Calculations on an O atom (bonded to 2 Ga and 1 Zn; 2.87 Å from the defect) at interstitial H (charge -1; as a hydroxyl; nearest metals Ga at 2.3 Å, Ga at 2.4 Å, Ga at 2.4 Å, Zn at 2.7 Å and Ga at 3.1 Å) in amorphous gallium-zinc oxide (5:1 Ga:Zn) with r2SCAN (remark: such values missed their lab check; a learned potential made the glass; metals trap two of the electrons; includes a lasting rearrangement of the glass) yield a ¹⁷O quadrupolar coupling constant C_Q of 5.48 MHz and an electric field gradient asymmetry parameter of 0.42. With LAK on r2SCAN geometries, we obtain for an O atom (bonded to 4 Zn; 3.20 Å from the defect) at an O vacancy (charge 0; the missing O was bonded to 1 Ga and 3 Zn; nearest metals Zn at 1.6 Å, Ga at 1.6 Å, Zn at 2.4 Å, Zn at 2.4 Å and Ga at 3.2 Å) in amorphous gallium-zinc oxide (1:5 Ga:Zn) (remark: such values missed their lab check; a learned potential made the glass) a ¹⁷O quadrupolar coupling constant C_Q of -1.79 MHz. Calculations on an O atom (bonded to 1 In and 3 Ga at 1.87 to 2.29 Å) in amorphous indium-gallium oxide (1:5 In:Ga) (defect-free, quenched sample 8) with r2SCAN (remark: such values missed their lab check; a learned potential made the glass) yield a ¹⁷O quadrupolar coupling constant C_Q of -3.30 MHz and an electric field gradient asymmetry parameter of 0.31. Calculations on an O atom (bonded to 2 In and 1 Ga; 3.97 Å from the defect) at interstitial H (charge -1; as H on metal; nearest metals In at 1.9 Å, In at 1.9 Å, In at 2.4 Å, In at 3.1 Å and In at 3.2 Å) in amorphous indium-gallium oxide (3:1 In:Ga) with LAK on r2SCAN geometries (remark: such values missed their lab check; a learned potential made the glass; usually not the lowest form at this charge) yield a ¹⁷O quadrupolar coupling constant C_Q of -3.05 MHz. Calculations on an O atom (bonded to 1 Ga and 2 Zn at 1.82 to 1.98 Å) in amorphous In-Ga-Zn oxide (In:Ga:Zn = 1:1:4) (defect-free, quenched sample 6) with r2SCAN (remark: such values missed their lab check; a learned potential made the glass) yield a ¹⁷O quadrupolar coupling constant C_Q of 4.74 MHz and an electric field gradient asymmetry parameter of 0.12. Calculations on an O atom (bonded to 1 In and 3 Ga; 2.96 Å from the defect) at interstitial H (charge -1; as H on metal; nearest metals In at 1.7 Å, Ga at 1.8 Å, Ga at 2.5 Å, Zn at 3.1 Å and Ga at 3.4 Å) in amorphous indium gallium zinc oxide with an atomic ratio of In:Ga:Zn = 1:2:1 with LAK on r2SCAN geometries (remark: such values missed their lab check; a learned potential made the glass; usually not the lowest form at this charge; includes a lasting rearrangement of the glass) yield a ¹⁷O quadrupolar coupling constant C_Q of -2.13 MHz. With r2SCAN, we obtain for an O atom (bonded to 1 In, 1 Ga and 1 Zn; 2.89 Å from the defect) at an O vacancy holding one H (charge -1; as H on metal; the missing O was bonded to 2 In, 1 Ga and 1 Zn; nearest metals In at 1.8 Å, In at 2.2 Å, Ga at 2.4 Å, Zn at 2.8 Å and Zn at 3.4 Å) in amorphous indium gallium zinc oxide with an atomic ratio of In:Ga:Zn = 2:1:3 (remark: such values missed their lab check; a learned potential made the glass; it may ionize in a larger cell; metals trap two of the electrons, and in HSE06 such forms are almost never as stable as charge +1; includes a lasting rearrangement of the glass) a ¹⁷O quadrupolar coupling constant C_Q of -2.26 MHz and an electric field gradient asymmetry parameter of 0.45. With LAK on r2SCAN geometries, we obtain for an O atom (bonded to 3 In and 1 Zn; 3.98 Å from the defect) at interstitial H (charge -1; as a hydroxyl; nearest metals Zn at 2.6 Å, In at 2.6 Å, In at 2.9 Å, In at 2.9 Å and In at 3.0 Å) in amorphous indium gallium zinc oxide with an atomic ratio of In:Ga:Zn = 2:1:2 (remark: such values missed their lab check; a learned potential made the glass; it may ionize in a larger cell; metals trap two of the electrons, and in HSE06 such forms are almost never as stable as charge +1) a ¹⁷O quadrupolar coupling constant C_Q of 3.25 MHz. Calculations on an O atom (bonded to 4 Zn at 1.89 to 2.08 Å) in amorphous In-Zn oxide (In:Zn = 1:3) (defect-free, quenched sample 5) with HSE06 on r2SCAN geometries (remark: such values missed their lab check; a learned potential made the glass) yield a ¹⁷O quadrupolar coupling constant C_Q of 2.55 MHz. With r2SCAN, we obtain for an O atom (bonded to 2 Ga and 1 Zn at 1.84 to 1.91 Å) in amorphous gallium-zinc oxide (2:1 Ga:Zn) (defect-free, quenched sample 8) (remark: such values missed their lab check; a learned potential made the glass) a ¹⁷O quadrupolar coupling constant C_Q of 5.01 MHz and an electric field gradient asymmetry parameter of 0.66. With HSE06 on r2SCAN geometries, we obtain for an O atom (bonded to 4 In at 2.17 to 2.41 Å) in amorphous indium-zinc oxide (2:1 In:Zn) (defect-free, quenched sample 8) (remark: such values missed their lab check; a learned potential made the glass; the sign means little, as η is near 1) a ¹⁷O quadrupolar coupling constant C_Q of 2.42 MHz. Calculations on an O atom (bonded to 1 In and 2 Ga; 3.51 Å from the defect) at an O vacancy with one H 2.3 Å away (charge -1; as H on metal; the missing O was bonded to 1 In and 2 Ga; the metals nearest to the vacant site are Ga at 1.7 Å, In at 1.7 Å, Ga at 2.2 Å, Zn at 3.2 Å and In at 3.2 Å) in amorphous indium gallium zinc oxide with an atomic ratio of In:Ga:Zn = 2:1:1 with LAK on r2SCAN geometries (remark: such values missed their lab check; a learned potential made the glass; it may ionize in a larger cell; metals trap two of the electrons, and in HSE06 such forms are almost never as stable as charge +1) yield a ¹⁷O quadrupolar coupling constant C_Q of 4.52 MHz.